Simulation summary

crystal; symmetry; theory; E_f [eV per atom]
B11 ZrAg; P4/nmm, No. 129; HSE06; -0.1